Calculated properties

monoclinic zinc tungstate
functional: DFT-r2SCAN
crystallographic density D_x: 7.91 g cm⁻³
signed distance to the hull of all other phases (positive above): -54 meV per atom
crystal binding energy relative to isolated atoms: 5.61 eV atom⁻¹
experiment: density 7.8 g/cm³ (experimental density)